Simulation summary

non-crystalline In–Ga–Zn oxide with [In]:[Ga]:[Zn] = 5:1:6, O atom (bonded to 4 Zn at 1.90 to 2.03 Å), defect-free, quenched sample 2 by HSE06 on r²SCAN geometries (remark: such values missed their lab check; a learned potential made the glass) => ¹⁷O QCC (C_Q) -3.65 MHz
InGaZnO4 in a low-density amorphous state at 4.75 g/cm³, O atom (bonded to 2 In and 1 Zn at 1.90 to 2.09 Å), defect-free, quenched sample 8 by r²SCAN with semicore states (remark: such values missed their lab check; a learned potential made the glass) => ¹⁷O QCC (C_Q) 4.57 MHz
non-crystalline In–Ga–Zn oxide with [In]:[Ga]:[Zn] = 4:2:3, O atom (bonded to 2 In and 2 Ga at 1.92 to 2.39 Å), defect-free, quenched sample 4 by DFT-r2SCAN (remark: such values missed their lab check; a learned potential made the glass) => ¹⁷O QCC (C_Q) 2.39 MHz, EFG tensor asymmetry 0.49
amorphous indium zinc oxide with an atomic In:Zn ratio of 1:1, O atom (bonded to 4 In; 2.90 Å from the defect) at interstitial H (charge -1; as H on metal; nearest metals Zn at 1.7 Å, In at 1.9 Å, Zn at 2.5 Å, Zn at 3.2 Å and In at 3.3 Å) by HSE06 on r²SCAN geometries (remark: such values missed their lab check; a learned potential made the glass; usually not the lowest form at this charge) => ¹⁷O QCC (C_Q) 2.26 MHz
amorphous In-Ga-Zn oxide (In:Ga:Zn = 4:1:1), O atom (bonded to 2 In and 2 Zn; 3.29 Å from the defect) at an O vacancy (charge 0; the missing O was bonded to 3 In; nearest metals In at 1.5 Å, In at 1.9 Å, In at 2.9 Å, In at 3.5 Å and In at 3.7 Å) by LAK on r²SCAN geometries (remark: such values missed their lab check; a learned potential made the glass; the structure isn't a minimum in HSE06) => ¹⁷O QCC (C_Q) 1.26 MHz
non-crystalline In–Ga–Zn oxide with [In]:[Ga]:[Zn] = 1:1:2, O atom (of a hydroxyl; neighbours Zn at 1.98 Å (which has 4 O), In at 2.19 Å (5 O), In at 2.53 Å (6 O); H at 0.970 Å; 0.97 Å from the defect) at interstitial H (charge +1; as a hydroxyl; nearest metals Zn at 2.3 Å, In at 2.6 Å, In at 2.8 Å, Ga at 2.8 Å and Zn at 3.3 Å) by LAK on r²SCAN geometries (remark: such values missed their lab check; a learned potential made the glass) => ¹⁷O QCC (C_Q) -6.67 MHz, EFG tensor asymmetry 0.27
amorphous form of In2O3, O atom (bonded to 4 In at 2.09 to 2.16 Å), defect-free, quenched sample 4 by HSE06 on r²SCAN geometries (remark: such values missed their lab check; a learned potential made the glass) => ¹⁷O QCC (C_Q) 1.63 MHz
amorphous In-Ga-Zn oxide (In:Ga:Zn = 5:1:3), O atom (bonded to 1 Ga and 2 Zn at 1.84 to 1.98 Å), defect-free, quenched sample 4 by r²SCAN with semicore states (remark: such values missed their lab check; a learned potential made the glass) => ¹⁷O QCC (C_Q) 4.54 MHz